First-principles data

r²SCAN+rVV10 run on amorphous Al2O3 surface with an OH density of 7.2 nm⁻², (dimethylamino)dimethyl(octyl)silane adsorbed, supercell area of 2.22 nm² (remark: crowded by its periodic images; one patch of a glass that a learned potential made; the slab has a lower form) finished: shortest N–Al distance between the molecule and the surface (N in the molecule, Al in the surface) = 2.11 Å, Δd_max(Si–N)/d0 upon adsorption = 6 %, Bader charge of the adsorbate = 0.02 e
HSE06 on r²SCAN geometries run on a-InGaZnO4 (cooling rate 270 K/ps), In atom (bonded to 6 O; 3.87 Å from the defect) at interstitial H (charge -1; as H on metal; nearest metals Ga at 1.8 Å, Zn at 1.8 Å, Zn at 2.0 Å, Ga at 2.7 Å and In at 3.5 Å) (remark: such values missed their lab check, which had only other elements; a learned potential made the glass; usually not the lowest form at this charge) finished: ¹¹⁵In quadrupolar coupling constant C_Q = 195 MHz
PBE0-D3(BJ)//ωB97X-D3(BJ) run on gas-phase dissociative ionization e⁻ + TaF4(OtBu) → TaF3(OtBu)⁺ + F + 2 e⁻ (remark: not checked against measurements) finished: thermodynamic threshold (T = 0 K) = 12.23 eV
r²SCAN+rVV10 run on α-cristobalite SiO2(101) with a single-silanol density of 4.9 nm⁻², band of the O-H stretch of weakly hydrogen-bonded OH bonded to Si (the lower in wavenumber of 2 such; one mode per cell) at the reacting site before the step O-HfCl3* + N2H4 → O-HfCl2(NHNH2)* + HCl (earlier: HfCl4 binds at O-H and loses Cl as HCl), simulation cell of 1.6 nm² (remark: not checked against measurements) finished: infrared band strength per cell for out-of-plane polarisation = 110 km/mol
r²SCAN+rVV10 run on wurtzite AlN alloyed with In at 16.7% of the cation sites, (0001) film, 0% biaxial strain, one Al40In8N48 SQS, single-domain (remark: not checked against measurements) finished: elastic stiffness C11 = 365 GPa, elastic stiffness C12 = 135 GPa, elastic stiffness C13 = 106 GPa, elastic stiffness C33 = 361 GPa, elastic stiffness C44 = 104 GPa
r²SCAN+rVV10 with PBEsol's Born charges and ε∞ run on SrTiO3 (perovskite, 4 f.u. cell, 1 Ba in place of Sr), (111) film at +2% biaxial strain, space group Pm, pseudocubic axes a ≤ b ≤ c, single domain at 0 K and fixed strain (remark: this method missed its lab check; for one orientation of the dopants; the cell is polar, so this may be a frozen ferroelectric's response; omits the quantum motion that keeps real SrTiO3 non-polar) finished: smallest eigenvalue of the static dielectric tensor = 43.7, intermediate principal static dielectric constant = 71.1, maximum principal static relative permittivity = 122
transition-state theory on HSE06-D3(BJ)//r²SCAN+rVV10 run on hydroxylated m-ZrO2(-111) surface (4.5 bridging OH/nm²), HfCl4 adsorbed on a full inhibitor layer of aniline (bound by aniline + OH* → C6H6N* + H2O; 2.3 per nm²), less one molecule per cell,, supercell area of 1.33 nm² (remark: not checked against measurements; with estimated vibrations) finished: Arrhenius desorption activation energy of the intact molecule at 250 °C = 3.17 eV, log10 of the molecular desorption rate constant in s⁻¹ at 150 °C = -20.5, log10 of the molecular desorption rate constant in s⁻¹ at 250 °C = -13.2, log10 of the molecular desorption rate constant in s⁻¹ at 350 °C = -8.4
r²SCAN+rVV10 run on hexafluoroacetylacetone (enol) adsorbed on 4H-SiC(0001), with one OH on each top Si atom, molecular adsorbate, areal density 1.02 nm⁻² (remark: an idealized termination) finished: closest nonbonded contact between adsorbate O and surface H = 2.31 Å